Computed values

crystal, symmetry, functional, incompressibility [GPa]
CNS2Sc4, P2/m, r²SCAN, 140
AgPdTe2, Pmma, r²SCAN, 79
B6CeCr2, Immm, r²SCAN, 249
Ba4Ir3O12Ta, R-3m, r²SCAN, 147